DFT results

Formula & Symmetry & System & Functional & Density of states within about 0.2 eV of the Fermi level [states/eV per atom] & Spin polarisation near the Fermi level [%] & Largest spin moment on one atom [μB] \\
\hline
monoclinic CoPd2 & C2/m, No. 12 & (100) surface, film 9.7 angstroms in thickness & r2SCAN meta-GGA & 0.796 & -67.46 & 2.272 \\